* α-quartz SiO2 (P3221), Ge on Si's site, charge 0, atom: O with 1 Si at 1.62 Å and 1 Ge at 1.73 Å, 1.7 Å from the defect: PBEsol ΔSCF on r2SCAN geometries (remark: such values missed their lab check) O 1s core-level shift relative to the perfect crystal -0.15 eV
* amorphous In-Ga-Zn oxide (In:Ga:Zn = 10:1:1), O atom (neighbours In at 2.16 Å (which has 5 O), In at 2.16 Å (6 O), In at 2.19 Å (5 O), In at 2.29 Å (5 O)), defect-free, quenched sample 3: r2SCAN ΔSCF (remark: not checked against measurements; a learned potential made the glass) O 1s core-level shift (CLS) from the mean O binding energy in the pristine film -0.04 eV
* bare NiSi(010), in the setting Pnma, whose b is the shortest axis, O atom (bonded to 2 Si of the surface) of reacted O3 (split into O (on Si) and 2 × O (on Ni and Si)), coverage 0.89 per nm²: RPBE ΔSCF on r2SCAN+rVV10 geometries (remark: not checked against measurements; the thin slab distorts; the surface is metastable, as it has a lower form; other products may be lower) O 1s binding energy shift relative to O bonded to O in gas-phase O3, after adding the work function of the adsorbate-free surface -6.62 eV
* HfO2 on SiO2 (both amorphous), O atom (bonded to 3 Hf at 1.92 to 2.13 Å; 3.9 Å from the defect's centre; 3.2 Å into the amorphous HfO2 from the interface) at an O vacancy (charge +2; 5.5 Å into the amorphous HfO2 from the interface) in a stack: r2SCAN ΔSCF on HSE06 geometries (remark: atoms' shifts narrowly missed their lab check; one small model of the interface) XPS binding-energy shift of O 1s from the same atom's defect-free value 0.67 eV
* amorphous HfO2 on amorphous InGa3Zn2O8, O atom (bonded to 2 Ga at 1.94 to 2.15 Å, 1 Zn at 1.98 Å and 1 In at 2.21 Å; 2.3 Å from the defect's centre; 4.7 Å into the amorphous InGa3Zn2O8 from the interface) at an O vacancy (charge +2; 4.1 Å into the amorphous InGa3Zn2O8 from the interface) in a stack: r2SCAN ΔSCF on HSE06 geometries (remark: atoms' shifts narrowly missed their lab check; one small model of the interface; includes a wider rearrangement of the stack; atoms move off their sites) O 1s BE shift (reference: mean peak position inside the amorphous InGa3Zn2O8, defect absent) 1.25 eV
* beta-Ga2O3 (C2/m), interstitial C, charge +2, atom: O with 1 C at 1.31 Å and 1 Ga at 1.99 Å, 1.3 Å from the defect: r2SCAN ΔSCF (remark: such values missed their lab check) O 1s core-level shift relative to the same site in the perfect crystal 3.17 eV, O 1s BE shift referenced to the mean over O sites in the pristine host 2.95 eV, O 1s BE shift due to initial-state effects, relative to the same lattice site in the pristine bulk 3.04 eV, final-state contribution to the O 1s core-level shift relative to the same site in the perfect crystal 0.13 eV
* amorphous InGaZnO4 with a low mass density of 5.53 g cm⁻³, O atom (neighbours Zn at 1.96 Å (which has 4 O), In at 2.08 Å (4 O), In at 2.13 Å (5 O), In at 2.46 Å (5 O); 2.51 Å from the defect) at an O vacancy (charge +2; the missing O was bonded to 1 In, 1 Ga and 1 Zn; nearest metals Ga at 2.0 Å, Zn at 2.1 Å, In at 2.3 Å, Ga at 2.6 Å and Ga at 3.3 Å): r2SCAN ΔSCF (remark: not checked against measurements; a learned potential made the glass; includes a lasting rearrangement of the glass; without the cell's charged background, about 0.2 eV higher per unit of positive charge) O 1s core-level shift (CLS) from the mean O binding energy in the pristine film 0.56 eV
* amorphous Al2O3 on amorphous SiO2, O atom (bonded to 1 Si at 1.66 Å and 2 Al at 1.90 to 1.92 Å; 2.4 Å from the defect's centre; 0.2 Å into the amorphous SiO2 from the interface) at an O vacancy (charge 0; 1.2 Å into the amorphous Al2O3 from the interface) in a stack: PBEsol ΔSCF on HSE06 geometries (remark: atoms' shifts narrowly missed their lab check; one small model of the interface; includes this model's interface dipole) O 1s BE shift (reference: mean peak position inside the amorphous Al2O3, defect absent) 0.30 eV, initial-state term of the O 1s XPS chemical shift, measured from the mean peak position within the amorphous Al2O3 layer of the model without the defect 0.36 eV, final-state shift ΔE_FS(O 1s) vs. the mean line inside a-Al2O3 without the defect -0.06 eV
* α-Al2O3, O_i, charge 0, atom: O with 1 O at 1.47 Å and 2 Al at 1.84 to 1.92 Å, part of the defect: HSE06 ΔSCF on r2SCAN geometries (remark: such values missed their lab check) O 1s core-level shift relative to the perfect crystal 1.60 eV
* rutile TiO2 (P42/mnm), interstitial H next to interstitial H, charge +2, atom: O with 1 H at 0.98 Å and 3 Ti at 2.09 to 2.18 Å, 1.0 Å from the defect: HSE06 ΔSCF on r2SCAN geometries (remark: such values missed their lab check) O 1s core-level shift relative to the perfect crystal 1.80 eV
* SiO2 on Si0.75Ge0.25(001) pseudomorphic to Si, O atom (bonded to 2 Si at 1.62 to 1.67 Å with an angle of 129°; 5.1 Å from the defect's centre; 0.8 Å into the amorphous SiO2 from the interface) at interstitial H (charge -1; 0.7 Å into the amorphous SiO2 from the interface) in a stack: HSE06 ΔSCF (remark: atoms' shifts narrowly missed their lab check; one small model of the interface; the alloy is an ordered stand-in) O 1s BE shift (reference: mean peak position inside the amorphous SiO2, defect absent) -1.58 eV
* amorphous In-Ga-Zn-O (In:Ga:Zn = 2:1:1), O atom (neighbours In at 2.08 Å (which has 4 O), In at 2.20 Å (5 O), In at 2.22 Å (5 O), In at 2.23 Å (5 O); 2.3 Å from the defect) at an O vacancy (charge 0; the missing O was bonded to 3 In; nearest metals In at 1.7 Å, In at 1.9 Å, In at 2.3 Å, In at 3.1 Å and Ga at 3.3 Å): r2SCAN ΔSCF (remark: not checked against measurements; a learned potential made the glass) O 1s core-level shift (CLS) from the mean O binding energy in the pristine film -0.10 eV
* alpha-SnO (#129), V_Sn, charge -2, atom: O with 3 Sn at 2.09 to 2.12 Å, 2.5 Å from the defect: r2SCAN ΔSCF (remark: such values missed their lab check) O 1s core-level shift relative to the perfect crystal -0.81 eV, initial-state component of the oxygen 1s XPS chemical shift, referenced to the defect-free host -0.99 eV, final-state term of the O 1s CLS (referenced to the defect-free bulk) 0.18 eV
* 4H-SiC(11-20) with an overlayer of SiO2, O atom (bonded to 2 Si at 1.63 to 1.64 Å with an angle of 138°; 2.7 Å from the defect's centre; 3.7 Å into the amorphous SiO2 from the interface) at interstitial C (charge 0; 4.7 Å into the amorphous SiO2 from the interface) in a stack: HSE06 ΔSCF (remark: atoms' shifts narrowly missed their lab check; one small model of the interface) XPS binding-energy shift of O 1s from the same atom's defect-free value -0.14 eV
* nitrided SiO2 on Si(001), O atom (bonded to 2 Si at 1.64 Å with an angle of 134°; 2.7 Å from the defect's centre; 0.2 Å into the amorphous SiO2 from the interface) at a regular Si-Si bond with added H (charge +1; 1.2 Å into the Si from the interface) in a stack: PBEsol ΔSCF on HSE06 geometries (remark: atoms' shifts narrowly missed their lab check; one small model of the interface) XPS binding-energy shift of O 1s from the same atom's defect-free value 0.67 eV, initial-state O 1s binding energy shift relative to the same atom in the defect-free structure 0.67 eV, final-state (screening) contribution to the O 1s binding energy shift relative to the same atom in the defect-free structure 0.00 eV
* clean TiN(100), O atom (in ClMoO2; bonded to Mo, and to Ti of the surface; one of 2 alike) of the adsorbed product of the step MoO2Cl2 → MoO2Cl* + Cl*, areal coverage of 0.86 per square nanometer: r2SCAN ΔSCF on r2SCAN+rVV10 geometries (remark: not checked against measurements; the product may have lower forms) O 1s core-electron binding energy shift (ΔCEBE) relative to O bound to Mo in an isolated MoO2Cl2 molecule once the adsorbate-free substrate's work function is added -5.66 eV, initial-state part of BE(O 1s) + Φ(adsorbate-free surface) − BE(1s of Mo-bonded O in MoO2Cl2 gas) -2.90 eV, core-hole screening part of the O 1s CLS relative to O bonded to Mo in an isolated MoO2Cl2 molecule, with the pre-adsorption surface work function added to the binding energy -2.76 eV